Calculated properties

Within RPBE, C15 Al₂Ca in Fd-3m, #227 is found to have a cell length a of 8.092 angstrom. Experimentally, it has a = 8.06 Å (cF24).
the aqueous cleavage of the In-As bond of In(OH)2(H2O)-AsH2 (a cluster model of InAs) by HF2⁻ (3 further explicit waters, etchant at 1 mol/L, a path on which the metal first binds the new group) was studied in LC-ωPBE-D3(BJ)/SMD//B3LYP-D4 (remark: this method missed its lab check; includes the metal's uptake of water; the metal may hold too few waters), where its Gibbs free energy at 25 °C of the 3rd intermediate (bond uncleaved, newly coordinated non-aqua ligand on the metal) minus that of the isolated reactants equals 5.7 kJ mol⁻¹, its fourth transition-state free energy with respect to infinitely separated reactants (indium–arsenic bond cleavage, 25 °C) equals 20.5 kJ mol⁻¹ and its Gibbs energy ΔG of the post-reactive complex relative to the reactants at infinite separation (25 °C) equals 12.8 kJ mol⁻¹.
Within r2SCAN+rVV10, wurtzite ZnO alloyed with Mg at 16.7% of the cation sites ((0001) film, -2% epitaxial strain, one Zn₄₀Mg₈O₄₈ SQS supercell) is found to have a mass density ρ of 5.391 g/cm3, an effective polar phonon frequency (⊥ c) of 433 1/cm and an effective polar phonon frequency (∥ c) of 425 1/cm.
A complex of C on the O site and Ga on the Si site in α-quartz SiO₂ (charge 0, spin 1/2, about C1 symmetry, nucleus: Si with 4 O at 1.61 to 1.64 Å, 2.91 Å from the atom with the most spin) was studied in hybrid DFT (HSE06), where its net spin within the atom's Voronoi cell equals 0.011 electrons, its net s-electron spin within the atom's projector augmented-wave sphere equals 0.002 electrons, its atomic p spin population ρ_p (PAW sphere) equals 0.004 electrons and its d-projected spin magnetization within the atom's PAW sphere equals 0.004 electrons.